First-principles data

At the PBE level, Si2SnGe in No. 123 (remark: doubtful) shows an enthalpy of mixing ΔH_mix from the Fm-3m end members SiSn and SiGe of 48.76 meV per atom.
At the PET-OMAD-S (machine-learned potential) level, Si4SnGe3 in No. 221 (remark: doubtful: the cell and its end members may not have kept one structure) shows an enthalpy of mixing ΔH_mix from the Fm-3m end members SiSn and SiGe of 45.54 meV per atom.
According to r²SCAN, Si4Sn3Ge in No. 221 (remark: doubtful: the cell and its end members may not have kept one structure) has an enthalpy of mixing ΔH_mix from the Fm-3m end members SiSn and SiGe of 36.57 meV per atom.